According to a mean-field microkinetic model on r2SCAN+rVV10//rev-vdW-DF2 (worse than guessing on published processes), AB-type thermal ALD of TiAl (A = TiI4, B = Al(C2H5)3) on the Al-terminated γ-TiAl(110) surface (doses: 10 Pa for 2 s then 100 Pa for 10 s, with 5 s purges) (remark: this model missed its lab check; saturation is unsure, as dense layers rebuild the surface; the slab's lower magnetic state isn't used; no growth of TiAl, with solid TiC favoured; that may be false, as this functional puts deposition too far uphill) has a net Ti atom uptake per ALD cycle at 100 °C of 0.0056 atoms/nm².